Computed values

Within r2SCAN, B19 TiPt [Pmma] is found to have a mean density of states in a window of roughly ±0.4 eV centred on E_F of 0.891 states/eV per atom. Within HISS, a neutral aluminum vacancy (site 5 of 5) in Ga3Al5N7As [Cm] (32-atom supercell) is found to have a mean density of states in a window of roughly ±0.4 eV centred on E_F of 0.159 states/eV per atom. Within HSE06, a zinc-on-aluminum substitution in Co3PtAl4 [P4/mmm] (1 out of 16) is found to have a mean density of states in a window of roughly ±0.4 eV centred on E_F of 0.270 states/eV per atom. A manganese-on-germanium substitution (site 1 of 3) in IrGe4 [P3121] (1 out of 24) was studied in PBEsol, where its mean density of states in a window of roughly ±0.4 eV centred on E_F equals 0.303 states/eV per atom, its electron spin polarization in an energy window around E_F equals 2.67 %, its total spin magnetic moment of the cell equals 3.487 Bohr magnetons and its highest spin magnetic moment among all atomic sites equals 3.501 Bohr magnetons. La2Ir4CoAs3 [P-4m2] was studied in r2SCAN, where its mean density of states in a window of roughly ±0.4 eV centred on E_F equals 0.469 states/eV per atom, its electron spin polarization in an energy window around E_F equals -13.89 % and its highest spin magnetic moment among all atomic sites equals 2.123 Bohr magnetons. A neutral Sn-on-V antisite in VSnS4 [Imma] (36-atom cell) was studied in LDA, where its mean density of states in a window of roughly ±0.4 eV centred on E_F equals 0.446 states/eV per atom, its electron spin polarization in an energy window around E_F equals 28.84 %, its total spin magnetic moment of the cell equals 3.518 Bohr magnetons and its highest spin magnetic moment among all atomic sites equals 0.997 Bohr magnetons. Within r2SCAN+D4, a neutral copper vacancy (next to 9 Cu and 3 Si) in Cu5Si [P-62m] (36-atom supercell) is found to have a mean density of states in a window of roughly ±0.4 eV centred on E_F of 0.313 states/eV per atom. Within HSE06, HfZrTaS6 [P3m1] is found to have a mean density of states in a window of roughly ±0.4 eV centred on E_F of 0.217 states/eV per atom. Within r2SCAN+D3(BJ), a neutral tantalum antisite on the hafnium site in HfTaSSe3 [P3m1] (24-atom supercell) is found to have a mean density of states in a window of roughly ±0.4 eV centred on E_F of 0.419 states/eV per atom. Within r2SCAN+SOC, a lithium-on-calcium substitution (6-fold site) in Ca5Ir3O12 [P-62m] (1 out of 10) is found to have a mean density of states in a window of roughly ±0.4 eV centred on E_F of 0.427 states/eV per atom. A neutral tin vacancy (site 4 of 4) in ordered Sn0.4Ge0.6 [Cm] (30-atom supercell) was studied in PBEsol, where its mean density of states in a window of roughly ±0.4 eV centred on E_F equals 0.304 states/eV per atom. Within HSE06, a neutral La vacancy (next to 3 Pd) in La8PtPd5 [I-4] (28-atom cell) is found to have a mean density of states in a window of roughly ±0.4 eV centred on E_F of 0.713 states/eV per atom. A neutral silicon vacancy (site 2 of 7) in ordered IrPt3Ge0.5Si3.5 [Pm] (32-atom supercell) was studied in LDA, where its mean density of states in a window of roughly ±0.4 eV centred on E_F equals 0.260 states/eV per atom. Ru substituting for Mo in Mo2GaC MAX phase [P63/mmc] (1 in 16) was studied in optB88-vdW, where its mean density of states in a window of roughly ±0.4 eV centred on E_F equals 0.613 states/eV per atom. Ba2Pt4Cu5Au [Cmmm] was studied in r2SCAN+SOC, where its mean density of states in a window of roughly ±0.4 eV centred on E_F equals 0.413 states/eV per atom and its mixing enthalpy with respect to P6/mmm BaPt2Au3 and P6/mmm BaPt2Cu3 equals -11.65 meV atom⁻¹. Pt5AlSi [P4/mmm] was studied in r2SCAN+SOC, where its mean density of states in a window of roughly ±0.4 eV centred on E_F equals 0.428 states/eV per atom. Within rMS-RPBEl, HfTi7C2N2 [Pmm2] is found to have a mean density of states in a window of roughly ±0.4 eV centred on E_F of 0.545 states/eV per atom. Within HSE12s, Ca2Cu4PtGe3 [P-4m2] is found to have a mean density of states in a window of roughly ±0.4 eV centred on E_F of 0.307 states/eV per atom. A neutral aluminum vacancy (10-fold site) in SrAl [Cmcm] (32-atom supercell) was studied in r2SCAN+D3(BJ)-ATM, where its mean density of states in a window of roughly ±0.4 eV centred on E_F equals 0.674 states/eV per atom. A strontium-on-vanadium substitution in CsCl-type VRu (1 out of 16) was studied in r2SCAN, where its mean density of states in a window of roughly ±0.4 eV centred on E_F equals 1.285 states/eV per atom. A neutral strontium vacancy (site 1 of 2) in SrPdTe [P-6m2] (36-atom supercell) was studied in r2SCAN, where its mean density of states in a window of roughly ±0.4 eV centred on E_F equals 0.164 states/eV per atom. Within PBEsol, a neutral hafnium antisite on the phosphorus site in HfPd2P2 [P-3m1] (30-atom supercell) is found to have a mean density of states in a window of roughly ±0.4 eV centred on E_F of 0.469 states/eV per atom. Within LDA, Al substituting for Zn (site 3 of 3) in Ca2Zn4Ga3Si [P-4m2] (1 in 12) is found to have a mean density of states in a window of roughly ±0.4 eV centred on E_F of 0.303 states/eV per atom. Within TM, Ca2CoNi3As4 [P-4m2] is found to have a mean density of states in a window of roughly ±0.4 eV centred on E_F of 0.505 states/eV per atom, an electron spin polarization in an energy window around E_F of -6.86 % and a highest spin magnetic moment among all atomic sites of 1.138 Bohr magnetons.